DFT results

Within HSE06, a fluorine–hydrogen defect pair (Fᵢ–Hᵢ) in GaInO₄Zn (P2/m) (ordered cation arrangement, most stable geometry at each charge q) (remark: not checked against measurements) is found to have a defect relaxation volume for q = 0 of 12.9 Å3, a dE_f/dε for biaxial strain in the (001) plane, tension positive, q = 0 of -236 meV/% and a strain coefficient of the formation energy for uniaxial stress along [100], tension positive, charge state q = 0 of -74 meV/%.
C on Pt's site in PtAl2 (Fm-3m) was studied in PBEsol (remark: not checked against measurements), where its formation energy above that of the most favorable C site, at the Pt-rich extreme where the formation energy of a native defect falls to zero equals 0.00 eV, its formation energy above that of the most favorable C site, at the Al-rich extreme where the formation energy of a native defect falls to zero equals 0.00 eV and its formation energy relative to the most stable C site, at the midpoint of the chemical potential range equals 0.00 eV.
Within ωB97M-V//ωB97X-D3(BJ), the gas-phase ligand exchange Rh(C2H4)2(acac) + Al(CH3)3 → Rh(C2H4)2(CH3) + Al(acac)(CH3)2 (acac: acetylacetonate) (remark: not checked against measurements) is found to have a ΔH_rxn at 298 K of -83.7 kJ mol⁻¹, a Gibbs free energy of reaction at 100 °C and 1 bar of -87.5 kJ mol⁻¹, a Gibbs free energy of reaction at 200 °C and 1 bar of -89.4 kJ mol⁻¹, a Gibbs free energy of reaction at 300 °C and 1 bar of -91.5 kJ mol⁻¹ and a Gibbs free energy of reaction at 400 °C and 1 bar of -93.7 kJ mol⁻¹.
the gas-phase dissociative ionization e⁻ + HiPr-fmd → (CH3)2CHNHCHNC(CH3)2⁺ + H + 2 e⁻ (parent molecule: N,N'-diisopropylformamidine) was studied in B2GP-PLYP-D3(BJ)//ωB97X-D3(BJ) (remark: this method's mean absolute error is over its lab check's limit), where its thermochemical threshold Eth(0 K) equals 8.74 eV.